Computed values

Within PBE, MoCoSi (F-43m) is found to have a net spin moment of 0.26 μB/atom.
The (001) surface plane of K<sub>2</sub>MnF<sub>4</sub> (potassium tetrafluoromanganate(II)) (I4/mmm) (6.6 Å film) was studied in PBEsol, where its net spin moment equals 0.71 μB/atom.
The (11-20) surface plane of Gd<sub>2</sub>O<sub>2</sub>Se (gadolinium oxyselenide) (P-3m1) (3.9 Å film) was studied in PBEsol, where its net spin moment equals 2.80 μB/atom.
Within PBEsol, FePt (iron platinum) (R-3m) is found to have a net spin moment of 1.57 μB/atom. When FePt (L1_0, P4/mmm) is measured, the saturation moment per atom is 1.7 μB (approximate value, magnetometry).
Within PBE, the (0001) surface of Mn3Sn (P63/mmc) (6.4 Å film) is found to have a net spin moment of 1.50 μB/atom.
Within PBE, the (110) surface of Fe3CoB2 (Fmm2) (3.6 Å film) is found to have a net spin moment of 1.33 μB/atom.
Within HSE06, elpasolite Cs<sub>2</sub>KCrF<sub>6</sub> is found to have a net spin moment of 0.30 μB/atom.
Within PBE, a sheet of NiO is found to have a net spin moment of 0.57 μB/atom.
Within PBEsol, CsCuCl<sub>2</sub>Br (Cmcm) is found to have a net spin moment of 0.20 μB/atom.
The (110) surface of Heusler Co2MnGa (Fm-3m) (4.0 Å film) was studied in PBE, where its net spin moment equals 1.61 μB/atom.
A two-dimensional structure of Fe<sub>2</sub>AsI (P4mm) (1 layer) was studied in PBE+rVV10L, where its net spin moment equals 1.28 μB/atom.
CoFe (Imma) was studied in LDA, where its net spin moment equals 2.14 μB/atom. When CoFe (CuZn type, Pm-3m) is measured, the saturation moment per atom is 2.35 μB (0 K, ordered state).
A film, in (0001) orientation, of CrSn<sub>2</sub> (about 10 Å thick, with W for the outermost Cr) was studied in PBEsol, where its net spin moment equals 0.49 μB/atom.
A two-dimensional structure of CoSb<sub>2</sub>Te<sub>4</sub> (R-3m) (1 layer) was studied in optB88-vdW, where its net spin moment equals 0.16 μB/atom.
Within PBE+D3(BJ), VSnS<sub>4</sub> (C2/m) is found to have a net spin moment of 0.12 μB/atom.
Within PBE, the (110) surface of L10 NiFe (P4/mmm) (7.0 Å film) is found to have a net spin moment of 1.69 μB/atom.
the (111) Cu3Au-type MnNi<sub>3</sub> surface (6.1 Å film) was studied in PBEsol, where its net spin moment equals 1.33 μB/atom.
GeCr<sub>2</sub>SiTe<sub>6</sub> (R3) was studied in rVV10, where its net spin moment equals 0.60 μB/atom.
Within PBE, the (11-20) CoCu surface (P-6m2) (4.9 Å film) is found to have a net spin moment of 0.87 μB/atom.
the (100) MnP-type iron monophosphide surface (7.6 Å film) was studied in r2SCAN (remark: not the ground state), where its net spin moment equals 0.75 μB/atom.
Within r2SCAN, a (100) film of Ni2MnGa (about 8 Å thick ({110} on the underlying tetragonal axes), with Re for the outermost Mn) is found to have a net spin moment of 0.82 μB/atom.
Within HSE03, FeAlGaF<sub>9</sub> (P3m1) is found to have a net spin moment of 0.42 μB/atom.
The (100) surface plane of MnAs (manganese arsenide) (Pnma) (10.8 Å film) was studied in PBEsol, where its net spin moment equals 1.20 μB/atom.
A sheet of MnPS3 (C2/m) (2 layers) was studied in LDA (remark: not the ground state), where its net spin moment equals 0.99 μB/atom.